Computed values

SrPdGa2 (R-3m), (11-20) facet, slab thickness = 4.3 Å by PBEsol+DMFT -> largest lasting magnetic moment of any d shell in the paramagnetic regime 0.014 Bohr magnetons, largest instantaneous d-shell magnetic moment 0.631 Bohr magnetons, quasiparticle mass enhancement 1.004
AuSbTe (C2/c) by hybrid DFT (HSE06) -> theoretical lowest direct band-gap energy E_dir 0.864 eV